Within G0W0 from r2SCAN, 2H-niobium diselenide [P6_3/mmc] is found to have a narrowing of the bands at the Fermi level by G0W0 from r2SCAN of 2 %, an occupied bandwidth by G0W0 from r2SCAN of 5.83 eV and a quasiparticle weight Z at the Fermi level by G0W0 from r2SCAN of 0.65. ordered MgTe0.8S0.2 [I-4m2] was studied in an optimally tuned hybrid (PBE-based), where its tuned share of exact exchange at short range equals 45.0 % and its spread of the Wannier function that it's tuned on equals 2.76 Å². A (100)-oriented surface of NaP4N7 [C2/c] was studied in DFT (r2SCAN), where its surface energy equals 1.39 J/m2. A (111)-oriented surface of ThRu3C [Pm-3m] was studied in DFT (r2SCAN), where its work function equals 4.19 eV. CrB-type HfAl [Cmcm] was studied in DFT (r2SCAN), where its shear modulus equals 82 GPa and its Young's modulus equals 201 GPa. Within r2SCAN+D4, Sb2Te2S [R-3m] is found to have a bulk modulus of 29 GPa. SrPbO2 [P2_1/m] (temperature: 300) was studied in HSE06+D3, where its lattice thermal conductivity along c at 300 K by the Boltzmann equation in HSE06 equals 1.64 W/(m K). Within DFT (r2SCAN), Cu2In2SiS6 [Cc] is found to have a magnetic moment of 0.00 μB/atom. Ag2Mo3Te3O16 [C2] was studied in DFT (r2SCAN), where its magnetic moment equals 0.00 μB/atom. ordered Ga1.5Al0.5O3 [P-1] was studied in DD-RSH-CAM with spin-orbit coupling, where its calculated excess of the least direct gap over the band gap by DD-RSH-CAM equals 0.02 eV. LaMn2Ge2 [I4/mmm] was studied in phonons alone in PBEsol, with the spins held in order, at 300 K (remark: relaxed again to a volume 9% smaller than its try's), where its phonon-limited mean free path of electrons at 300 K equals 1.7 nm and its phonon-limited resistivity at 300 K equals 201.26 μΩ cm. MAX-phase Ti2AlN was studied in DFT (r2SCAN), where its phonon-limited resistivity at 300 K along the best direction in r2SCAN, with any correction for spin-orbit coupling equals 15.91 μΩ cm and its product of density and phonon-limited resistivity at 300 K equals 77.9 μΩ cm g/cm³. Within PBEsol, from the optical spectrum, BaAgO2 [P4/mmm] (wavelength: 633, thickness: 10) is found to have a plasma energy of the free electrons of 4.27 eV. β′-AgZn [Pm-3m] was studied in linear response in r2SCAN, where its electron-phonon coupling λ equals 0.40. Within r2SCAN+rVV10, a (10-1)-oriented surface of Na4Sn2Bi5 [P2/m] is found to have a surface energy of 0.37 J/m2. Within r2SCAN, from the optical spectrum, Sc3SiTe2 [C2/m] is found to have a plasma energy of the free electrons of 3.29 eV. Be2TeSe [I-42d] was studied in r2SCAN's bands fitted to HSE06's (with spin-orbit coupling), where its band gap of the bands used, in HSE06 with spin-orbit coupling equals 2.72 eV. ZnBeTe2 [P-4m2] (gap: HSE06, wavelength: 589, thickness: 500) was studied in HSE06 (with r2SCAN's spin-orbit coupling added), where its calculated band gap with spin-orbit coupling equals 2.23 eV and its calculated excess of the least direct gap over the band gap with spin-orbit coupling equals 0.27 eV. Pd7InAs2 [I4/mmm] was studied in r2SCAN+rVV10, where its volume equals 16.2 Å³/atom. Within HSE06 with spin-orbit coupling where it matters, at 300 K, zinc aluminate spinel [Fd-3m] is found to have a density-of-states mass of the holes in HSE06 of 8.29 mₑ. Ca3UO6 [R-3] was studied in DFT (r2SCAN), where its lattice thermal conductivity along a at 300 K by the Boltzmann equation in r2SCAN equals 6.29 W/(m K), its lattice thermal conductivity along b at 300 K by the Boltzmann equation in r2SCAN equals 6.29 W/(m K), its lattice thermal conductivity along c at 300 K by the Boltzmann equation in r2SCAN equals 6.00 W/(m K), its free path beyond which half of the heat is carried at 300 K by the Boltzmann equation in r2SCAN equals 55.1 nm, its mean lattice thermal conductivity with one isotope of each element at 300 K by the Boltzmann equation in r2SCAN equals 6.21 W/(m K) and its share of the heat-carrying phonons' scattering that is by four-phonon collisions at 300 K by the Boltzmann equation in r2SCAN equals 3.2 %. Within AMSET without the carriers' screening of phonons (r2SCAN's bands fitted to HSE06's, with spin-orbit coupling), beta-NaFeO2-type magnesium silicon nitride is found to have a mobility of electrons at 600 K by AMSET of 55 cm²/(V s), a peak power factor with electrons at 600 K by AMSET of 2.7 μW/(cm K²), a Seebeck coefficient with 10¹⁹ electrons per cm³ at 600 K by AMSET of -218 μV/K, a peak figure of merit with electrons at 600 K for an assumed lattice of 0.15, a mobility of electrons at 600 K by AMSET along the second-best axis of 54 cm²/(V s) and a rate at which polar phonons scatter electrons in the pure crystal at 600 K of 71.5 per ps. Within DFT (r2SCAN), a (100)-oriented surface of VBO4 [I-4] is found to have an ionization potential of 8.91 eV. Within hybrid DFT (HSE06), ZnPtO3 [R3c] (temperature: 300) is found to have a lattice thermal conductivity along c at 300 K by the Boltzmann equation in HSE06 of 18.56 W/(m K).